Si(111)/SiO2 interface, Si dangling bond (backed by three Si, a centre of the Pb family) near the interface, 1.1 Å into the Si from interface 1, Fermi level at the VBM of Si, against H2 molecules by hybrid DFT (HSE06) (remark: one site in one model; not checked against measurements) → defect formation energy from the H-passivated site, charge state +1 0.95 eV, defect formation energy from the H-passivated site, charge state 0 1.10 eV, defect formation energy from the H-passivated site, charge state -1 2.17 eV
Si₂Ge≡Ge• centre near the SiO2/relaxed Si0.75Ge0.25(001) interface, 1.4 Å into the Si0.75Ge0.25 from interface 1, Fermi level at the VBM of Si0.75Ge0.25, against H2 molecules by hybrid DFT (HSE06) (remark: one site in one model; not checked against measurements) → defect formation energy from the H-passivated site, charge state +1 0.60 eV, defect formation energy from the H-passivated site, charge state 0 0.77 eV, defect formation energy from the H-passivated site, charge state -1 1.56 eV
N(Si)2 dangling-bond defect near the Si(001)/Si4O5N2 interface, 3.7 Å into the amorphous Si4O5N2 from interface 2, Fermi level at the VBM of Si, against H2 molecules by DFT (r2SCAN) (remark: one site in one model; not checked against measurements) → defect formation energy from the H-passivated site, charge state -1 2.45 eV
arsenic dangling bond with two Ga and one In back-bond neighbors near the interface between Al2O3 and In0.5Ga0.5As(110), 0.6 Å into the In0.5Ga0.5As from interface 1, the upper (110) face of In0.5Ga0.5As against Al2O3, Fermi level at the VBM of In0.5Ga0.5As, against H2 molecules by HISS (remark: one site in one model; the defect moves or rebonds away from this site; not checked against measurements) → defect formation energy from the H-passivated site, charge state -1 0.08 eV
Si dangling bond (backed by two N and one O) near the interface of SiO2 on Si3N4, 0.7 Å into the amorphous Si3N4 from interface 2, Fermi level at the VBM of amorphous Si3N4, against H2 molecules by hybrid DFT (HSE06) (remark: one site in one model; not checked against measurements) → defect formation energy from the H-passivated site, charge state 0 1.76 eV, defect formation energy from the H-passivated site, charge state -1 4.13 eV
N dangling bond (backed by two Si and one Ga) near the interface of Si3N4 on the polar faces of GaN, 1.4 Å into the amorphous Si3N4 from interface 1, the Ga face, (0001), of GaN against Si3N4, Fermi level at the VBM of GaN, against H2 molecules by HISS (remark: one site in one model; not checked against measurements) → defect formation energy from the H-passivated site, charge state 0 2.81 eV, defect formation energy from the H-passivated site, charge state -1 3.78 eV
•N≡Ga3 center near the interface of Al2SiO5 on GaN(0001), 1.2 Å into the GaN from interface 2, the N face, (000-1), of GaN against Al2SiO5, Fermi level at the VBM of GaN, against H2 molecules by HISS (remark: one site in one model; not checked against measurements) → defect formation energy from the H-passivated site, charge state +1 1.26 eV, defect formation energy from the H-passivated site, charge state 0 2.62 eV, defect formation energy from the H-passivated site, charge state -1 4.72 eV
carbon dangling bond back-bonded to three silicon atoms near the interface of SiO2 on the polar basal faces of 4H-SiC (model #2), 0.9 Å into the 4H-SiC from interface 2, the C face, (000-1), of 4H-SiC against SiO2, Fermi level at the VBM of 4H-SiC, against H2 molecules by DFT (r2SCAN) (remark: one site in one model; not checked against measurements) → defect formation energy from the H-passivated site, charge state 0 2.15 eV, defect formation energy from the H-passivated site, charge state -1 3.53 eV
nitrogen dangling bond with two Ga and one Al back-bond neighbors near the interface between Al2O3 and Al0.25Ga0.75N(0001), 1.3 Å into the Al0.25Ga0.75N from interface 2, the N face, (000-1), of Al0.25Ga0.75N against Al2O3, Fermi level at the VBM of Al0.25Ga0.75N, against H2 molecules by DFT (r2SCAN) (remark: one site in one model; not checked against measurements) → defect formation energy from the H-passivated site, charge state 0 2.42 eV, defect formation energy from the H-passivated site, charge state -1 3.47 eV
N(Si)2 dangling-bond defect near the Si(111)/Si3N4 interface, 0.8 Å into the amorphous Si3N4 from interface 1, Fermi level at the VBM of Si, against H2 molecules by DFT (r2SCAN) (remark: one site in one model; not checked against measurements) → defect formation energy from the H-passivated site, charge state 0 1.84 eV, defect formation energy from the H-passivated site, charge state -1 1.96 eV
Si DB with Si_2O backbonding near the interface of Al2O3/SiO2/Si(001), 0.5 Å into the Si from interface 4, the lower (001) face of Si against SiO2, Fermi level at the VBM of Si, against H2 molecules by DFT (r2SCAN) (remark: one site in one model; not checked against measurements) → defect formation energy from the H-passivated site, charge state +1 1.07 eV, defect formation energy from the H-passivated site, charge state 0 1.21 eV, defect formation energy from the H-passivated site, charge state -1 2.25 eV
Si dangling orbital (•Si≡Ge2O) in the near-interface region of HfO2/SiO2 on (001)-oriented Si0.75Ge0.25 strained to the Si lattice, 0.4 Å into the Si0.75Ge0.25 from interface 4, the lower (001) face of Si0.75Ge0.25 against SiO2, Fermi level at the VBM of Si0.75Ge0.25, against H2 molecules by DFT (r2SCAN) (remark: one site in one model; not checked against measurements) → defect formation energy from the H-passivated site, charge state +1 1.61 eV, defect formation energy from the H-passivated site, charge state 0 1.33 eV, defect formation energy from the H-passivated site, charge state -1 1.81 eV